Formula & Case & Method & Remark & Result \\
\hline
thermal ALD of Al3Ti on Al-terminated Al3Ti(110) from TiCl4, then AlH3(N(CH3)3) & doses: 10 Pa for 2 s then 100 Pa for 10 s, with 5 s purges & a mean-field microkinetic model on RPBE//rev-vdW-DF2 (worse than guessing on published processes) & this model missed its lab check; some by-products' volatility is assumed; saturation is unsure, as dense layers rebuild the surface; the cycles deposit an excess of the co-reactant's metal; the amount may depend on the film's assumed reach; the co-reactant alone keeps depositing its own metal & net Al growth per cycle (200 °C) 1.7e+06 atoms/nm²; net Ti growth per cycle (200 °C) 0.00 atoms/nm²; net Al growth per cycle (300 °C) 1.6e+06 atoms/nm²; net Ti growth per cycle (300 °C) 0.00 atoms/nm²; net Al growth per cycle (400 °C) 720000 atoms/nm²; net Ti growth per cycle (400 °C) 0.00 atoms/nm² \\
thermal ALD of IrAl on Al/Ir-terminated IrAl(110) from Ir(C2H4)2Cp, then AlH(CH3)2 & doses: 10 Pa for 2 s then 100 Pa for 10 s, with 5 s purges & a mean-field microkinetic model on optB88-vdW//rev-vdW-DF2 (worse than guessing on published processes) & this model missed its lab check; the model has no sink for the precursor's carbon, so any that stays limits growth; no growth of IrAl, with solid C favoured; that may be false, as this functional puts deposition too far uphill; the co-reactant alone keeps depositing its own metal & net Al growth per cycle (300 °C) 0.95 atoms/nm²; net Ir growth per cycle (300 °C) 0.00 atoms/nm² \\
thermal atomic layer deposition of Al$_{3}$Ta from TaBr$_{5}$, followed by AlI$_{3}$ and then H$_{2}$, on the Al-terminated Al$_{3}$Ta(110) surface & doses: 10 Pa for 2 s then 100 Pa for 10 s then 100 Pa for 10 s, with 5 s purges & a mean-field microkinetic model on rev-vdW-DF2 (worse than guessing on published processes) & this model missed its lab check; saturation is unsure, as dense layers rebuild the surface; no growth of Al3Ta; that may be false, as this functional puts deposition too far uphill; not yet steady & net Al growth per cycle (100 °C) -0.052 atoms/nm²; net Ta growth per cycle (100 °C) 0.029 atoms/nm² \\
thermal ALD of TiAl on Al-terminated γ-TiAl(110) from Ti(N(CH3)2)3Cp, then AlCl3, then H2 & doses: 10 Pa for 2 s then 100 Pa for 10 s then 100 Pa for 10 s, with 5 s purges & a mean-field microkinetic model on rev-vdW-DF2 (worse than guessing on published processes) & this model missed its lab check; the model has no sink for the precursor's carbon, so any that stays limits growth; saturation is unsure, as dense layers rebuild the surface; etching, with solid TiC favoured; that may be false, as this functional puts deposition too far uphill & net Al growth per cycle (300 °C) -1.6 atoms/nm²; net Ti growth per cycle (300 °C) -1.6 atoms/nm² \\